formula & theory & remark & work of separation [J/m²] & work of adhesion W_ad (at most 2γ_metal) [J/m²] & Young's contact angle [°] \\
\hline
fluorite-structured ceria(111)/titanium nitride (001) interface & r2SCAN+rVV10 & this method failed a lab check: a work of adhesion's change between two substrates & 1.52 & 1.52 & 98.4 \\